FePt2Ni (P4/mmm, no. 123), +1% biaxial strain in the (001) plane | LDA | density of states within about 0.2 eV of the Fermi level: 1.062 states/eV per atom | mean Fermi velocity: 2.857 10⁵ m/s | spin polarisation near the Fermi level: -53.83 % | largest spin moment on one atom: 2.958 μB | energy relative to the unstrained cell: 2.513 meV/atom | mean in-plane stress, positive in tension: 3.192 GPa